Computed values

1. amorphous SiO2 with 4.1 F per nm², etch step (*O)2SiF2 + NF3(g) → (*O)SiF3 + *ONF2 (NF3 breaking the Si-O back bond), at the Si that starts bonded to F at 1.56, F at 1.58, O at 1.60 and O at 1.61 Å, whose 1.61 Å bond breaks, 1.45 nm² cell: HSE06-D3(BJ)//r2SCAN+rVV10 with a ωB97M-V cluster correction (remark: not checked against measurements; one patch of a glass that a learned potential made; one site of one small amorphous model; the surface is metastable, as it has a lower form) adsorption energy E_ads before reaction (negative = exothermic) -0.20 eV, ΔE_rxn from isolated reactants to product -0.25 eV
2. unpassivated Ge(100) p(2×2) surface with buckled dimers, reaction Zr(NMe2)4 → Zr(NMe2)3* + NMe2* (dissociative adsorption), 1.28 nm² cell: HSE06-D3(BJ)//r2SCAN+rVV10 (remark: not checked against measurements) E_ads before reaction (negative = bound) -3.10 eV, energy of reaction, from isolated reactants to product -2.88 eV, reaction energy ΔE, separated reactants → product, at the most favorable site found -3.06 eV